Computed values

PtAg5 [#123] by PET-MAD-S 1.6 (machine-learned potential) -> E − E(P-62m) 5.47 meV atom⁻¹
RhSn2 [I4/mcm], -1% biaxial strain in the (001) plane by MACE-MPA-0 (machine-learned potential) -> lowest q = 0 optical phonon frequency ν_opt (minus sign if imaginary) 85.27 cm⁻¹
BeCd3Se2Te2 [#35] by r2SCAN (remark: without LO-TO splitting) -> highest optical phonon frequency at Γ 407 cm⁻¹
PNO [#145] by r2SCAN -> volume 11.2 Å^3/atom
ZrTiRu2N4 [Pmmm] by PBEsol -> near-Fermi-level density of states (DOS, window half-width ≈ 0.2 eV) 0.740 states/eV per atom, spin polarisation in the vicinity of the Fermi level -11.61 %, maximum site-projected spin moment 0.277 μB
Y2IrSi [#38] by r2SCAN -> near-Fermi-level density of states (DOS, window half-width ≈ 0.2 eV) 0.629 states/eV per atom, mean carrier speed at the Fermi energy 3.337 10⁵ m/s, direction-averaged Drude plasma frequency 3.099 eV, mean ρ0 × λ over crystal directions 21.18 10⁻¹⁶ Ω m²
Ca2Pd3 [#71] by BEEF-vdW (remark: doubtful: it includes the strain energy of another functional's geometry) -> enthalpy of formation -0.67 eV atom⁻¹
CuAl2-type FeGe2 by r2SCAN (remark: without LO-TO splitting) -> highest optical phonon frequency at Γ 308 cm⁻¹